bixbyite indium(III) oxide in Ia-3, no. 206, vanadium incorporated on the In sublattice, charge 0, spin 1, on the In site with 6 O at a mean 2.19 Å, about C2 symmetry, nucleus: In with 6 O at 2.12 to 2.25 Å, 3.82 Å from the atom with the most spin, mean of 2 alike by DD-PBE0 on HSE06 geometries -> ¹¹⁵In nuclear quadrupole coupling constant -109 MHz, local spin population from Voronoi analysis 0.000 electrons